First-principles data

[PBEsol] orthorhombic CoNi3Al4 in Pmmm, #47: density of states within about 0.2 eV of the Fermi level = 0.495 states/eV per atom
[r2SCAN] tetragonal CaAg2Se4 in I41/a, #88, under an applied pressure of 2 GPa: change in volume = -4.620 %
[MACE-MPA-0 (machine-learned potential)] tetragonal Ti2MnIr2CoAl2 in P-4m2, #115: shear modulus (Hill average) = 90.81 GPa, Young's modulus (Hill average) = 234.5 GPa, elastic constant C11 = 332.8 GPa, elastic constant C12 = 84.81 GPa, elastic constant C13 = 152.9 GPa, elastic constant C33 = 241.5 GPa
[vdW-DF-cx] hexagonal MgMn5Se6 in P-62m, #189: volume = 24.0 Å³/atom
[r2SCAN] tetragonal MnCu4Hg5 in P4/mmm, #123: lattice constant a = 3.139 Å, lattice constant c = 16.97 Å, density = 13.03 g/cm³, mean distance to the nearest neighbour = 2.781 Å, shortest distance from Hg to its first shell of neighbours = 2.764 Å, longest distance from Hg to its first shell of neighbours = 3.700 Å
[EAM (force field)] rhombohedral Ti3MoCu3 in R3m, #160 (remark: without LO-TO splitting): top optical phonon = 272 cm-1
[TASK] rock salt YSb: theoretical band gap = 0.00 eV
[EAM (force field)] tetragonal FePd3Ni12 in P4/mmm, #123: bulk modulus = 158 GPa